adsorbate-free Ru (0001) facet, surface Ru atom (bonded to H and 9 Ru, and to S of the adsorbate; 0.1 Å above the adsorbate-free surface's top heavy atom) beside reacted HexSH (split into C6H13S (on Ru) and H (on Ru)), θ = 0.99 nm⁻² by r2SCAN on r2SCAN+rVV10 geometries (remark: other products may be lower) → ground-state partial charge on Ru from Bader analysis 0.12 e, atoms-in-molecules (AIM) charge on Ru with the core vacancy present and its charge counted -0.19 e